DFT results

La2Zn2SbAsO2 [P2/m] was studied in DFT-HSE06, where its calculated band gap equals 1.26 eV.

Ag5Hg2In5(SO4)12 [P2/m] was studied in DFT-HSE06, where its calculated band gap equals 2.72 eV.

Tl2Ta4O11 [R-3c] was studied in DFT-HSE06, where its calculated band gap equals 3.19 eV.

Y3IrO6 [R-3] was studied in DFT-HSE06, where its calculated band gap equals 3.67 eV.